polar orthorhombic (Pca21) Hf0.5Zr0.5O2 with Sr on 3.12% of the cation sites, compensating vacancies on 1.56% of the O sites and uncompensated vacancies on 3.12% of the O sites, stress-free, one quasi-random Zr16Hf15SrO61 cell, single domain, axis 1 the long one and 3 along the polarization as counted from fluorite
functional: PBEsol
remark: not checked against measurements
piezoelectric stress constant e33: -1.24 C/m²
piezoelectric stress constant e31: -0.93 C/m²
piezoelectric stress constant e32: -1.26 C/m²
piezoelectric stress constant e15: 0.04 C/m²
piezoelectric stress constant e24: 0.78 C/m²